Computed values

Compound; System; Functional; Remark; Result
the gas-phase dissociative ionization e⁻ + CoCp(CO)(NH3) → CoCp(CO)⁺ + NH3 + 2 e⁻; -; r²SCAN-D4//ωB97X-D3(BJ); "not checked against measurements; a ground state's spin is unsure"; thermodynamic threshold energy at 0 K 8.11 eV
the transition state for diffusion of H into the Al-terminated θ-CuAl2(001) surface; the most weakly bound atom of an adsorbed layer of 9.6 H atoms/nm² (7 per cell), with the others left on the surface, between its most stable site on the surface and that up to 2.15 Å deep; rev-vdW-DF2; the saddle leads to a state with another adatom moved; "vibrational wavenumber of H in the frozen host (lower of two modes normal to the path) 671 cm⁻¹; higher of the two H vibrational frequencies perpendicular to the path (host atoms fixed) 941 cm⁻¹"
amorphous In-Ga-Zn oxide (In:Ga:Zn = 3:1:1); "In atom (neighbours O at 2.07, 2.10, 2.10, 2.14 and 2.43 Å; nearest metal Ga at 3.38 Å; 2.8 Å from the defect) at interstitial H (charge +1; as a hydroxyl; nearest metals In at 2.5 Å, In at 2.8 Å, In at 2.9 Å, In at 3.1 Å and In at 3.1 Å)"; HSE06 ΔSCF on r²SCAN geometries; "not checked against measurements; a learned potential made the glass; without the cell's charged background, about 0.2 eV higher per unit of positive charge"; EB(In 3d) − ⟨EB(In 3d, defect-free film)⟩ 0.57 eV
Al at the Σ19 (331)[1-10] symmetric tilt grain boundary in fcc Cu; one solute atom per 1.11 nm²; PBEsol; the same calculation in r2SCAN missed its lab check; solute binding energy at the most stable site relative to a substitutional site in bulk Cu, negative if bound -0.14 eV
2H-WS2 (P63/mmc) doped on the W site to Nb/(Nb + W) = 12.5% (2.3×10²¹ cm⁻³); ordered uncharged dopants in a bulk layered crystal, r2SCAN+rVV10-optimized lattice of the undoped material, spin-orbit effects ignored; LAK on r²SCAN+rVV10 geometries; the same calculation in HSE06 missed its lab check; computed Eg(doped) − Eg(undoped), taken between host-like band edges -0.132 eV
3C-SiC (space group F-43m) with 0.926% of the Si atoms replaced by N (4.5×10²⁰ cm⁻³); periodic array of neutral dopants, at the undoped r2SCAN lattice, a competing form, site symmetry -43m; r2SCAN; not checked against measurements; "energy relative to the preferred configuration with 3m site symmetry 0.41 eV; average distance from N to its nearest neighbors 1.710 Å; displacement of the N atom from its ideal lattice site 0.00 Å"
reaction Sc(C2H5)Cl2* + H* → ScCl2* + C2H6* on the Al/Sc-terminated Al3Sc(111) surface; -; RPBE//rev-vdW-DF2; this method puts whole depositions too far uphill; reaction energy at infinite separation of the adsorbed species -0.37 eV
self-trapped hole center in the peroxide configuration (q = +2) in amorphous In-Ga-Zn oxide (1:1:4 cation ratio); Fermi level at the conduction band minimum, against the perfect film; DD-PBE0; "a learned potential made the glass; not checked against measurements, and a related check on crystals missed"; standard deviation over sites at the top of the valence band of the formation energy (charge +2) 0.50 eV